1. (100) InMg2LiTe4 surface [#31]: r2SCAN+rVV10 E_surf 0.42 J m⁻²
2. RhSc2Te6 [#162]: r2SCAN+D4 mean atomic volume 29.0 Å³ per atom
3. GaPO4 [Pna21]: derived from a search for surface states (r2SCAN) semi-local surface gap normalised to the bulk value, Eg,surf/Eg,bulk 94 %
4. CaSn2Te3 [P4/mmm]: DFT (r2SCAN) calculated density 5.61 g/cc, energy relative to the most stable decomposition products 9 meV/atom, cohesive energy 3.37 eV per atom